Simulation summary

CrS₂ [Pa3̄, no. 205]
functional: r2SCAN+SOC
magnetic moment: 0.68 μB/atom

B2 AlPd [Pm3̄m, no. 221]
functional: r2SCAN+rVV10
volume: 14.1 Å³/atom

MgCd₂SSe₂ [P3m1, no. 156]
functional: GGA-PBEsol
computed band gap: 0.97 eV

Au₂MgCa [P4/mmm, no. 123], +3.6% [100]/[001] shear strain
functional: HSE06
remark: without LO-TO splitting
highest zone-center phonon: 233 cm-1